Simulation summary

r2SCAN, against HSE06's band edges run on BaGa(BO3)F2 (P63/m, no. 176), N on the O site finished: defect capture barrier E_b (classical) = 1.06 eV, acceptor-related photoluminescence band maximum ħω_max = 2.52 eV
r2SCAN meta-GGA run on Mn-Co-Al compound MnCo2Al4 (R-3m, no. 166), (01-15) facet finished: vacuum work function = 4.52 eV
r2SCAN meta-GGA run on Dy-Rh-In compound Dy3Rh2In3 (P-62m, no. 189) finished: density ρ = 9.57 g/cm^3, energy relative to the most stable decomposition products = 33 meV/atom, total density of states (TDOS) at E_F = 0.55 per eV per atom
r2SCAN meta-GGA run on yttrium sulfide (Y5S2) (C2/c, no. 15) finished: E_f = -1.13 eV/atom
r2SCAN+rVV10 run on calcium cadmium arsenide (Ca2CdAs2) (Cmc21, no. 36) finished: net spin moment = 0.00 Bohr magnetons per atom
DFT-LDA run on scandium magnesium carbide (Sc3MgC) (Pm-3m, no. 221), (1 0 0) facet finished: E_surf = 1.24 J/m2
r2SCAN meta-GGA run on hafnium titanium oxide (Hf2TiO6) (Pbcn, no. 60), (0 1 0) facet finished: E_surf = 1.32 J/m2
r2SCAN meta-GGA run on Mn-Rh-Zn compound MnRh5Zn6 (Immm, no. 71) finished: density ρ = 9.89 g/cm^3, energy relative to the most stable decomposition products = -8 meV/atom, cohesive energy per atom = 3.73 eV/atom, total density of states (TDOS) at E_F = 0.28 per eV per atom
HSE06 with spin-orbit coupling run on thallium silver niobium sulfide (Tl2AgNbS4) (Fddd, no. 70) finished: minimum direct gap minus fundamental gap from HSE06 with spin-orbit coupling = 0.05 eV, HSE06 band gap reduction due to spin-orbit coupling = 0.10 eV
r2SCAN meta-GGA run on rubidium zinc aluminum fluoride (Rb2ZnAlF7) (Imma, no. 74) finished: density ρ = 4.13 g/cm^3, energy relative to the most stable decomposition products = 37 meV/atom, cohesive energy per atom = 4.38 eV/atom
r2SCAN meta-GGA run on La-Rh-Sn compound LaRh2Sn4 (Pnma, no. 62) finished: net spin moment = 0.00 Bohr magnetons per atom
r2SCAN+rVV10 run on MoSI (F-43m, no. 216) finished: K_0 = 55 GPa
r2SCAN meta-GGA run on huntite-type neodymium gallium borate, (10-11) facet finished: E_surf = 0.89 J/m2
HSE06 hybrid DFT run on nordenskiöldine (CaSn(BO3)2) finished: calculated min. direct gap = 6.24 eV
r2SCAN+rVV10 run on Nb-Al compound Nb5Al (Cmmm, no. 65) finished: modulus of rigidity = 53 GPa, Young's modulus E = 143 GPa
G0W0@r2SCAN (with r2SCAN's spin-orbit coupling added) run on gallium aluminum nitride (Ga4AlN5) (I-4m2, no. 119) finished: calculated E_g^dir (G0W0+SOC) = 3.74 eV, calculated offset of the smallest direct gap above the band gap in G0W0 with SOC = 0.00 eV